Computed values

At the PBEsol level, gold incorporated on the platinum sublattice (Au_Pt) (6-fold site) in Ba3 Ga2 Pt7 (C2/m) (on 1 of 21 sublattice sites) shows a ΔE_sub of 0.2 eV.
According to HSE06, Cd5Hg7S12 (Pm) (remark: doubtful: it includes the strain energy of another functional's geometry) has an energy of mixing ΔE_mix (reference states: CdS and HgS, both in space group R3m) of 0.809 meV atom⁻¹.
According to r²SCAN, Ti3Fe2Pd (P4/mmm) has a formation energy from the elements of -0.3 eV atom⁻¹.
According to PBEsol, a neutral interstitial helium atom (He_i) in Al1 Pd5 Ta1 (P4/mmm) (28-site supercell) has a N(E) within ~0.4 eV of E_F of 0.461 states/eV per atom.
At the Hartree-Fock level, palladium incorporated on the tantalum sublattice (Pd_Ta) in orthorhombic LaTaO4 (12.5% Pd doping) (remark: doubtful: the cells may be in different spin or electronic states, so their differences needn't come from the stated change) shows a largest local spin magnetic moment μ_spin of 0.913 μ_B.
At the RS-DDH level, Ag1 Ba1 La1 S3 (Cmcm) shows a theoretical largest E_g near the Fermi energy of 3.038 eV and a theoretical energy of the lowest unoccupied state relative to the highest occupied state of 3.038 eV.
At the r²SCAN level, neutral interstitial lanthanum (La_i) in Cu6 La2 P3 (P31m) (relative to the pure elements, supercell of 33 atoms) shows a defect formation energy of 3.6 eV.
At the LDA level, In4 S1 Se1 Te4 (Cm) shows a N(E) within ~0.4 eV of E_F of 0.264 states/eV per atom.
According to r²SCAN, the (110) surface plane of B2 Ni3 Pt2 (C2/m) (d_slab = 8.4 Å) has a surface energy per unit area of 2.5 J m⁻².
According to rMS-RPBEl, Hf3 N1 (P6_322) has a theoretical bandgap of 0.0 eV.
At the r²SCAN level, BaMgAuAg (R3m) shows a V/N of 28 Å^3/atom.
At the HSE12 level, K1 S2 Tm1 (R-3m) (remark: doubtful) shows a theoretical bandgap of 3.5 eV.
At the r²SCAN level, Zr2RhNi6 (C2/m) shows a V/N of 13 Å^3/atom.
According to r²SCAN, Cu2 S2 Te1 Zr1 (C2/m) has a mass per unit volume of 5.372 g/cm^3, an avg. NN distance r_NN of 2.326 angstrom, a lattice parameter a of 19.44 angstrom, a length of lattice vector b of 3.856 angstrom, a lattice parameter c of 6.879 angstrom and an interaxial angle β in the conventional cell of 100.5 degrees.
At the PBEsol level, silver incorporated on the iridium sublattice (Ag_Ir) in Cr4 Ir1 Mo1 (F-43m) (on 1 of 4 sublattice sites) shows a lattice parameter a of 6.676 angstrom, an avg. dopant–NN distance (16 neighbors) of 2.811 angstrom and a volumetric strain based on volume per atom of 0.848 %.
According to PBEsol, niobium incorporated on the vanadium sublattice (Nb_V) in monoclinic LaVO4 (on 1 of 4 sublattice sites) has a ΔE_sub of -0.1 eV.
At the r²SCAN level, Ni4 Pd3 Pt1 (I4/mmm) shows a N(E) within ~0.4 eV of E_F of 1.129 states/eV per atom, a spin polarization ratio near the Fermi energy of -71.37 % and a largest local spin magnetic moment μ_spin of 0.964 μ_B.
According to SevenNet-0 (machine-learned potential), Cr1 N1 Ta1 (P31m) (remark: without LO-TO splitting) has a highest phonon wavenumber at q = 0 (without LO–TO splitting) of 616 1/cm.
At the PBEsol level, a neutral Pb-on-Cl antisite in RbPbSbCl6 (P312) (27-atom cell, from the pure elements) shows a defect formation energy of 2.6 eV.
At the r2SCAN+D3(BJ) level, Ir1 La2 O6 Zn1 (P2_1/c) shows a magnetic moment of 0.1 μ_B/atom.
According to HSE06, the (101) surface of Nb5Mo4 (I4/mmm) (12.1 Å film) has a N(E) within ~0.2 eV of E_F of 0.703 states/eV per atom.
According to PBEsol, a (11-20)-oriented film of C2 Te1 Y4 (approximately 7 Å thick, indexed in the ordered unit cell, with S on the outermost Te sites) has an avg. NN distance r_NN of 2.373 angstrom, a thickness excluding van der Waals radii of 5.702 angstrom and a shortest interatomic distance between a substituted site and the remainder of the film of 2.793 angstrom.
According to r2SCAN+SOC, the (110) surface plane of Ba1 La3 (P4/mmm) (d_slab = 13.1 Å) has a theoretical bandgap of 0.0 eV.
According to LAK, the (0001) surface plane of 1T-Li2NiO2 (d_slab = 14.8 Å) has an ionisation energy of 3.1 eV.
At the r2SCAN+D3(BJ) level, Ba1 La2 Te4 (Cmcm) shows a theoretical largest E_g near the Fermi energy of 1.108 eV and a theoretical energy of the lowest unoccupied state relative to the highest occupied state of 1.108 eV.
According to HSE06+D3(BJ), a two-dimensional (2D) nanosheet of Bi2 Po3 (R-3m) (2 layers thick) has a theoretical smallest direct gap of 0.594 eV.
According to PBEsol, the (0001) surface plane of Au3 V1 (P6_3/mmc) (d_slab = 9.2 Å) (remark: not the ground state) has a N(E) within ~0.2 eV of E_F of 1.124 states/eV per atom, a spin polarization ratio near the Fermi energy of 65.38 % and a largest local spin magnetic moment μ_spin of 2.365 μ_B.
According to HSE06, the (001) surface plane of Co1 Pd2 (I4/mmm) (d_slab = 11.1 Å) has a magnetic moment of 0.9 μ_B/atom.
According to r²SCAN, antimony incorporated on the selenium sublattice (Sb_Se) (site 1 of 2) in Cd7 Mg1 Se3 Te5 (Cm) (on 1 of 6 sublattice sites) has a ΔE_sub of 2.3 eV.
At the PBEsol level, a neutral Li interstitial in PuO2 (Fm-3m) (24-atom cell, O-rich) shows a defect formation energy of 0.0 eV.
According to r²SCAN, antimony incorporated on the indium sublattice (Sb_In) in TlSe-type In0.5Ga0.5Te (on 1 of 8 sublattice sites) has a lattice parameter a of 8.546 angstrom, a lattice parameter c of 6.731 angstrom and a volumetric strain based on volume per atom of -0.753 %.
According to HSE06, Sc substituting for Cu in L10 AuCu (P4/mmm) (1 in 16) (remark: doubtful: it relaxed to a cell whose proportions differ from the given one's by over 8%) has a N(E) within ~0.4 eV of E_F of 0.255 states/eV per atom.